Computed values

## orthorhombic HfZn3 [Cmcm], spin-unpolarized
r2SCAN+rVV10 results
volume: 15.5 Å³ per atom

## orthorhombic Rb3AuSn4 [Pmmn]
r2SCAN+rVV10 results
volume: 38.5 Å³ per atom